Within hybrid DFT (HSE06), beryllium incorporated on the silicon sublattice neighboring vanadium incorporated on the silicon sublattice in 4H-carborundum (4H polytype, charge -2, spin 1/2, on the hexagonal site of Si and the quasi-cubic site of Si, about Cs symmetry, nucleus: V with 4 C at 1.85 to 2.09 Å, part of the defect and with the most spin) (remark: transition-metal guests' couplings missed their lab check; the orbital term is left out, and may be large) is found to have a principal ⁵¹V hyperfine value (smallest in size) of 2.59 MHz, a principal ⁵¹V hyperfine value (middle in size) of 7.66 MHz, a principal ⁵¹V hyperfine value (largest in size) of -276 MHz and a core-polarization part of the isotropic ⁵¹V hyperfine coupling of -258 MHz.